[PBEsol on HSE06 geometries] BN (F-43m), Mg on B's site next to a vacancy of N, charge -1, spin 1/2, about Cs symmetry, nucleus: B with 4 N at 1.56 Å, 2.46 Å from the atom with the most spin: isotropic ¹¹B hyperfine coupling a = 13.1 MHz, axial ¹¹B hyperfine coupling b (A∥ = a + 2b) = 1.26 MHz, quadrupole coupling eQVzz/h of ¹¹B = -0.10 MHz, net spin on the atom (in its Voronoi cell) = 0.013 electrons
[PBEsol on HSE06 geometries] wurtzite gallium mononitride, B dopant on a Ga site complexed with a Fe dopant on a Ga site, charge +1, spin 3, about C1 symmetry, nucleus: B with 3 N at 1.52 to 1.53 Å, part of the defect, 3.16 Å from the atom with the most spin (remark: a state with opposed spins is lower; not HSE06's ground state): isotropic ¹¹B hyperfine coupling a = 1.70 MHz, axial ¹¹B hyperfine coupling b (A∥ = a + 2b) = 0.61 MHz, quadrupole coupling eQVzz/h of ¹¹B = 3.39 MHz, net spin on the atom (in its Voronoi cell) = 0.017 electrons